Calculated properties

## VNbTi2N4 in Cmmm, No. 65
PET-MAD-S 1.6 (machine-learned potential) results
bulk modulus B: 274 GPa